Calculated properties

Q: What does HSE06 give for a defect pair of hydrogen at an interstitial site and aluminum at the silicon position (H_i–Al_Si) in β-Si3N4 (charge -1, spin 1/2, about Cs symmetry, nucleus: N with 3 Si at 1.73 to 1.75 Å, 2.46 Å from the atom with the most spin) (remark: this charge is never the stable one)?
A: The ¹⁴N principal hyperfine coupling constant (smallest in magnitude) is 2.00 MHz, the ¹⁴N HFC principal value A_ii (second largest in magnitude) is 2.02 MHz, the A(¹⁴N) principal value (largest in magnitude) is 9.63 MHz and the part of the ¹⁴N hyperfine constant a_iso due to core-electron spin polarization is -2.31 MHz.